Task: estimate the DFT (PBEsol) result for a neutral Pd vacancy in Pd2Se3 in R-3c (30-atom cell).
Answer: mean outward shift of the defect site's first shell of neighbours -0.132 Å and largest shift of a host atom 0.302 Å